When an In atom (bonded to 5 O; to 6 O without the defect; 2.83 Å from the defect) at interstitial H (charge +1; as a hydroxyl; nearest metals Ga at 2.3 Å, Zn at 2.4 Å, Zn at 2.6 Å, In at 2.8 Å and In at 2.8 Å) in a-InGaZnO4 is calculated with HSE06 on r²SCAN geometries (remark: such values missed their lab check, which had only other elements; a learned potential made the glass; includes a lasting rearrangement of the glass), the indium-115 quadrupolar coupling C_Q is 257 MHz.